LaLuAl₂O₆ [I4̄2m]
functional: LDA
remark: doubtful: it includes the strain energy of another functional's geometry
energy of mixing from LaAlO3 and LuAlO3 in the I4/mcm structure: 11.80 meV/atom